Calculated properties

B2 TiRu by DFT (PBE) => electronic DOS in a window of about ±0.4 eV centered on the Fermi energy 0.291 states/eV per atom
ordered RuGe0.5Si0.5 [P4/mmm, tetragonal], point defect Al_Ge, 1 in 8 by DFT (PBEsol) => substitution energy -1.2 eV
magnesium diselenite (MgSe2O5) [Pbcn, orthorhombic], point defect In_Se, 1 in 8 by DFT-LDA => calculated largest gap near EF 2.453 eV, calculated highest occupied to lowest unoccupied eigenvalue gap 0.262 eV
ordered Ga0.8Al0.2P [Cm, monoclinic], point defect P_i^×, 30-atom cell by DFT (PBE) => calculated largest gap near EF 0.721 eV, calculated highest occupied to lowest unoccupied eigenvalue gap 0.052 eV
NaCrSe2 [R-3m, rhombohedral], point defect Vac_Na^×, 28-atom cell by AM05 => total spin magnetic moment of the cell 20.01 Bohr magnetons, largest local spin magnetic moment μ_spin 3.003 Bohr magnetons
ordered Hf0.5Zr0.5SeTe [Pm, monoclinic] by DFT (PBEsol) (remark: doubtful: it includes the strain energy of another functional's geometry) => heat of formation -1.1 eV/atom
PdAg2ZnAl4 [Amm2], (010) surface, 4.5 Å film by DFT (PBEsol) => ⟨dNN⟩ 2.574 Å, vertical distance between the film's topmost and bottommost nuclei 2.927 Å, shortest interatomic distance d_min 2.481 Å
disilicon dinitride oxide (Si2N2O) [Cmc21, orthorhombic], point defect Al_Si, 1 in 12 by DFT (PBE) => calculated largest gap near EF 5.008 eV, calculated highest occupied to lowest unoccupied eigenvalue gap 0.000 eV
ordered Hf0.5Ti0.5SSe [Pm, monoclinic] by DFT (PBE) (remark: doubtful) => electronic DOS in a window of about ±0.2 eV centered on the Fermi energy 0.128 states/eV per atom
PtAgCuIn [Pmmm], Zn substituting for Pt, 25% Zn by DFT-LDA (remark: doubtful: the k-mesh, or the interpolation on it, may be too coarse) => electronic DOS in a window of about ±0.4 eV centered on the Fermi energy 0.333 states/eV per atom
CdHgTe2 [R3m], (11-20) surface, 7.0 Å film by HSE06 hybrid DFT => calculated electronic band gap 1.7 eV
ordered YNbN2Se0.5S0.5 [P-6m2, hexagonal], point defect C_N (3-fold site), 25% C by HSEsol => calculated largest gap near EF 0.398 eV, calculated highest occupied to lowest unoccupied eigenvalue gap 0.398 eV, total spin magnetic moment of the cell 1 Bohr magnetons, largest local spin magnetic moment μ_spin 0.314 Bohr magnetons
HfNiSi2 [Pmn21] by PBE+rVV10L => electronic DOS in a window of about ±0.4 eV centered on the Fermi energy 0.307 states/eV per atom
GaAl2P3 [P3m1, trigonal], point defect Zn_Ga, 1 in 4 by r2SCAN meta-GGA => substitution energy 1.2 eV
L12 Pd3Fe(111) surface, 4.5 Å film by LDA (VWN) (remark: doubtful: it includes the strain energy of another functional's geometry) => γ_surf 1.9 J m-2
Li3NbS4 [P-43m, cubic] by DFT (PBEsol) => unit cell dimension a 6.011 Å, theoretical density 1.850 g/cm3, ⟨dNN⟩ 2.357 Å, average bond length from Li to its 4 closest atoms 2.511 Å [measured: Li3NbS4 (rock salt): density = 2.92 g/cm³ (powder, mechanochemically prepared, may contain amorphous phase, gas pycnometry)]